{"formula": "Ga4C3", "sg": "R-3m", "case": "+0.8% biaxial strain in the (0001) plane", "xc": "PET-OMat-S (machine-learned potential)", "mean atomic volume [A^3/atom]": 12.9}
{"formula": "In5GaAs3PSb2", "sg": "P1", "case": "-2.4% biaxial strain in the (010) plane", "xc": "PET-MAD-S 1.6 (machine-learned potential)", "mean atomic volume [A^3/atom]": 28.3}
{"formula": "Pb3MgSnS5", "sg": "R3m", "xc": "r²SCAN", "mean atomic volume [A^3/atom]": 24.4}
{"formula": "NiMgO₂", "sg": "Pmmm", "case": "-4.5% uniaxial strain along [001]", "xc": "rigid-ion Morse (force field)", "mean atomic volume [A^3/atom]": 9.2}
{"formula": "Ga₂CuAuO₄", "sg": "P-6m2", "case": "at 16 GPa", "xc": "MACE-MPA-0 (machine-learned potential)", "mean atomic volume [A^3/atom]": 10.9}
{"formula": "PbSn4Te5", "sg": "R-3m", "xc": "HISS", "mean atomic volume [A^3/atom]": 32.4}
{"formula": "ZnAg₂SiS₂Te₂", "sg": "Fmm2", "xc": "r²SCAN", "mean atomic volume [A^3/atom]": 25.2}
{"formula": "cubic HfSrO₃", "case": "at 10 GPa", "xc": "BLYP", "mean atomic volume [A^3/atom]": 13.8}
{"formula": "AgRuScY", "sg": "P4mm", "xc": "vdW-DF2", "mean atomic volume [A^3/atom]": 21.5}
{"formula": "AlTiIn₂Sb₂P₂", "sg": "P1", "xc": "GGA-PBEsol", "mean atomic volume [A^3/atom]": 27.2}
{"formula": "SnCSi", "sg": "P-3m1", "xc": "r²SCAN+SOC", "mean atomic volume [A^3/atom]": 17.4}
{"formula": "Hf3S3Se2Te", "sg": "R3", "xc": "r²SCAN+D3(BJ)", "mean atomic volume [A^3/atom]": 24.9}